Compound; Symmetry; Case; Method; Result
Tl3AsO4; P63; (13-40) surface, ending in half a plane of Tl2O2 over 2 Tl, AsO3, half a plane of Tl2O2 and 2 Tl, from the bulk band edges; hybrid DFT (HSE06); EA 2.44 eV
monoclinic ZrO2; P21/c; La on Zr's site next to Nb on Zr's site; PBE0; "(0/+) charge transition level above the VBM 1.02 eV; (−/0) charge transition level above the VBM 4.38 eV; (2−/−) charge transition level above the VBM 5.01 eV"
beta-Si₃N₄; P6₃/m, hexagonal; Al_Si-Ge_Si; hybrid DFT (HSE06); "pairing energy (E_F at the VBM, energy released on pairing) -0.06 eV; pairing energy (E_F at midgap, energy released on pairing) -0.05 eV; pairing energy (neutral pair from neutral constituents, energy released on pairing) -0.06 eV"
Ba5 O15 Sc1 Ti4; Cm, monoclinic; v_O⁰ defect, Wyckoff position 2a at (0.5, 0, 0.98), O-rich limit; DFT (r2SCAN); defect formation enthalpy ΔH_f -0.39 eV